DFT results

Within ωB97M-V/SMD//B3LYP-D4, the aqueous cleavage of the Si-N bond of SiF3-NHSi(OH)3 (a cluster model of silicon nitride) by H3PO4 (3 further explicit waters, etchant at 1 mol/L, associative path) (remark: this method missed its lab check; another path, with a much lower barrier, may be taken instead; ωB97M-V's Si-N barriers are far below those from measured etch rates) is found to have a gas-phase electronic contribution to the activation free energy at 25 °C of 17.4 kJ/mol, a solvation part of ΔG_act (continuum model, T = 25 °C) of 34.3 kJ/mol, a ZPE correction to the activation free energy at 25 °C of -12.5 kJ/mol, a thermal enthalpy component of the free energy barrier at 25 °C of 1.8 kJ/mol and a −TΔS‡ at 25 °C of -6.6 kJ/mol.

Within ωB97M-V/SMD//B3LYP-D4, the reaction of HF with Si(OH)2F–GeH3 (model compound for SiGe) that cleaves the Si–Ge linkage in aqueous solution (extra explicit waters: 3, etchant: 1 M, mechanism: associative) (remark: this method missed its lab check; ωB97M-V's barriers for Ge and SiGe are far above those from measured etch rates) is found to have a gas-phase electronic contribution to the activation free energy at 25 °C of 91.9 kJ/mol, a solvation part of ΔG_act (continuum model, T = 25 °C) of -76.0 kJ/mol, a ZPE correction to the activation free energy at 25 °C of 1.4 kJ/mol, a thermal enthalpy component of the free energy barrier at 25 °C of 3.9 kJ/mol and a −TΔS‡ at 25 °C of 37.6 kJ/mol.

Within ωB97M-V/SMD//B3LYP-D4, the wet-etch step in which aqueous F⁻ together with NH4⁺ breaks the Si-N bond of Si(CH3)3-NHSiH3 (cluster model for SiCN) (extra explicit H2O: 3, etchant: 1 mol/L, preassociated, mechanism: associative) (remark: this method missed its lab check; ωB97M-V's Si-N barriers are far below those from measured etch rates) is found to have a gas-phase electronic contribution to the activation free energy at 25 °C of 71.7 kJ/mol, a solvation part of ΔG_act (continuum model, T = 25 °C) of -50.5 kJ/mol, a ZPE correction to the activation free energy at 25 °C of 1.8 kJ/mol, a thermal enthalpy component of the free energy barrier at 25 °C of 4.8 kJ/mol and a −TΔS‡ at 25 °C of 42.4 kJ/mol.

the breaking of the Ge-O bond in a cluster model of SiGe oxide, Ge(OH)3-OSiH3, on reaction with HF in the aqueous phase (extra explicit waters: 2, etchant: 1 M, mechanism: associative) was studied in ωB97M-V/SMD//B3LYP-D4 (remark: this method missed its lab check), where its gas-phase electronic contribution to the activation free energy at 25 °C equals -61.6 kJ/mol, its solvation part of ΔG_act (continuum model, T = 25 °C) equals 37.2 kJ/mol, its ZPE correction to the activation free energy at 25 °C equals 4.9 kJ/mol, its thermal enthalpy component of the free energy barrier at 25 °C equals -3.5 kJ/mol and its −TΔS‡ at 25 °C equals 59.0 kJ/mol.

Within ωB97M-V/SMD//B3LYP-D4, the aqueous cleavage of the Ge-Si bond of GeH2F-SiH3 (a cluster model of SiGe) by HF2⁻ (3 further explicit waters, etchant at 1 mol/L, associative path) (remark: this method missed its lab check; rough, as its top isn't a saddle; ωB97M-V's barriers for Ge and SiGe are far above those from measured etch rates) is found to have a gas-phase electronic contribution to the activation free energy at 25 °C of 46.5 kJ/mol, a solvation part of ΔG_act (continuum model, T = 25 °C) of 58.5 kJ/mol, a ZPE correction to the activation free energy at 25 °C of -1.4 kJ/mol, a thermal enthalpy component of the free energy barrier at 25 °C of 2.7 kJ/mol and a −TΔS‡ at 25 °C of 43.9 kJ/mol.

Within ωB97M-V/SMD//B3LYP-D4, H2O2 cleavage of the Al-N bond in AlCl2(H2O)-NHAl(OH)2(H2O), a cluster model of AlN, in aqueous solution, with the O-O bond of H2O2 left intact (3 extra explicit H2O, [etchant] = 1 M, incoming ligand coordinates to the metal first) (remark: this method missed its lab check; the metal has fewer neighbors than in many solids, so may react far more easily than its film; the metal may hold too few waters; ωB97M-V's barriers on metals are below measured ones; forms with a further bridge, which can be much lower, were left out) is found to have a gas-phase electronic contribution to the activation free energy at 25 °C of 78.7 kJ/mol, a solvation part of ΔG_act (continuum model, T = 25 °C) of -2.4 kJ/mol, a ZPE correction to the activation free energy at 25 °C of -1.5 kJ/mol, a thermal enthalpy component of the free energy barrier at 25 °C of -1.6 kJ/mol and a −TΔS‡ at 25 °C of 3.8 kJ/mol.

Within ωB97M-V/SMD//B3LYP-D4, the aqueous cleavage of the Si-O bond of Si(OSiH3)3-OH (a cluster model of SiO2) by water (helped by NH3) (3 further explicit waters, etchant at 1 mol/L, associative path) (remark: this method missed its lab check) is found to have a gas-phase electronic contribution to the activation free energy at 25 °C of -37.8 kJ/mol, a solvation part of ΔG_act (continuum model, T = 25 °C) of 19.5 kJ/mol, a ZPE correction to the activation free energy at 25 °C of 13.4 kJ/mol, a thermal enthalpy component of the free energy barrier at 25 °C of -3.8 kJ/mol and a −TΔS‡ at 25 °C of 67.0 kJ/mol.

the aqueous cleavage of the Si-O bond of SiF-O at a corner of the cube Si8O12, whose other corners bear H (a cluster model of SiO2) by HF with H3O⁺ (extra explicit H2O: 3, etchant: 1 mol/L, preassociated, mechanism: associative) was studied in ωB97M-V/SMD//B3LYP-D4 (remark: this method missed its lab check), where its gas-phase electronic contribution to the activation free energy at 25 °C equals 56.2 kJ/mol, its solvation part of ΔG_act (continuum model, T = 25 °C) equals -48.4 kJ/mol, its ZPE correction to the activation free energy at 25 °C equals 9.5 kJ/mol, its thermal enthalpy component of the free energy barrier at 25 °C equals -0.1 kJ/mol and its −TΔS‡ at 25 °C equals 58.4 kJ/mol.

the aqueous cleavage of the Ge-O bond of Ge(OH)3-OGe(OH)3 (a cluster model of GeO2) by H3PO4 (6 further explicit waters, etchant at 1 mol/L, associative path) was studied in ωB97M-V/SMD//B3LYP-D4 (remark: this method missed its lab check; B3LYP-D4 and ωB97M-V disagree, so the saddle may be misplaced), where its gas-phase electronic contribution to the activation free energy at 25 °C equals 30.7 kJ/mol, its solvation part of ΔG_act (continuum model, T = 25 °C) equals -81.1 kJ/mol, its ZPE correction to the activation free energy at 25 °C equals 20.8 kJ/mol, its thermal enthalpy component of the free energy barrier at 25 °C equals -7.8 kJ/mol and its −TΔS‡ at 25 °C equals 77.9 kJ/mol.

the aqueous cleavage of the Si-N bond of Si(OH)3-NH2 (a cluster model of silicon nitride) by OH⁻ (6 further explicit waters, etchant at 1 mol/L, associative path) was studied in ωB97M-V/SMD//B3LYP-D4 (remark: this method missed its lab check; ωB97M-V's Si-N barriers are far below those from measured etch rates), where its gas-phase electronic contribution to the activation free energy at 25 °C equals 90.1 kJ/mol, its solvation part of ΔG_act (continuum model, T = 25 °C) equals -36.9 kJ/mol, its ZPE correction to the activation free energy at 25 °C equals -2.5 kJ/mol, its thermal enthalpy component of the free energy barrier at 25 °C equals -0.5 kJ/mol and its −TΔS‡ at 25 °C equals -0.7 kJ/mol.

Within ωB97M-V/SMD//B3LYP-D4, the aqueous cleavage of the Si-O bond of Si(OH)2F-OSiH3 (a cluster model of SiO2) by HF (2 further explicit waters, etchant at 1 mol/L, associative path) (remark: this method missed its lab check) is found to have a gas-phase electronic contribution to the activation free energy at 25 °C of -27.7 kJ/mol, a solvation part of ΔG_act (continuum model, T = 25 °C) of 9.7 kJ/mol, a ZPE correction to the activation free energy at 25 °C of 9.3 kJ/mol, a thermal enthalpy component of the free energy barrier at 25 °C of -4.6 kJ/mol and a −TΔS‡ at 25 °C of 59.4 kJ/mol.

the hydrolysis of the Ge-H bond of Ge(GeH3)3-H (a cluster model of germanium) by water assisted by NH3 in aqueous solution (reactants plus 3 explicit H2O, etchant conc. 1 M, direct non-adduct route) was studied in ωB97M-V/SMD//B3LYP-D4 (remark: this method missed its lab check; ωB97M-V's barriers for Ge and SiGe are far above those from measured etch rates), where its gas-phase electronic contribution to the activation free energy at 25 °C equals 158.1 kJ/mol, its solvation part of ΔG_act (continuum model, T = 25 °C) equals -53.4 kJ/mol, its ZPE correction to the activation free energy at 25 °C equals -8.4 kJ/mol, its thermal enthalpy component of the free energy barrier at 25 °C equals 1.2 kJ/mol and its −TΔS‡ at 25 °C equals 52.7 kJ/mol.

Within ωB97M-V/SMD//B3LYP-D4, tin–oxygen bond rupture by H2O2 in water, with the oxygen–oxygen bond preserved, for the SnF3–OSi(OH)3 cluster representing tin silicate (3 extra explicit H2O, [etchant] = 1 M, incoming ligand coordinates to the metal first) (remark: this method missed its lab check; the metal has fewer neighbors than in many solids, so may react far more easily than its film; the metal may hold too few waters; ωB97M-V's barriers on metals are below measured ones; forms with a further bridge, which can be much lower, were left out) is found to have a gas-phase electronic contribution to the activation free energy at 25 °C of 58.3 kJ/mol, a solvation part of ΔG_act (continuum model, T = 25 °C) of 13.8 kJ/mol, a ZPE correction to the activation free energy at 25 °C of -8.9 kJ/mol, a thermal enthalpy component of the free energy barrier at 25 °C of 2.4 kJ/mol and a −TΔS‡ at 25 °C of -4.7 kJ/mol.

aqueous Si-N bond scission in Si(NHSiH3)F2-NHSiH3 (a cluster representing silicon nitride) by H3PO4 in the presence of H3O⁺ (extra explicit H2O: 3, etchant: 1 mol/L, preassociated, mechanism: associative) was studied in ωB97M-V/SMD//B3LYP-D4 (remark: this method missed its lab check; ωB97M-V's Si-N barriers are far below those from measured etch rates), where its gas-phase electronic contribution to the activation free energy at 25 °C equals -36.8 kJ/mol, its solvation part of ΔG_act (continuum model, T = 25 °C) equals 18.5 kJ/mol, its ZPE correction to the activation free energy at 25 °C equals 13.3 kJ/mol, its thermal enthalpy component of the free energy barrier at 25 °C equals 1.4 kJ/mol and its −TΔS‡ at 25 °C equals 54.2 kJ/mol.